{"formula": "fluorite-type MgF2", "xc": "HSE06@PBE", "calculated E_gap [eV]": 8.53, "expt.": "MgF2 (P42/mnm): band gap = 12.2 eV"}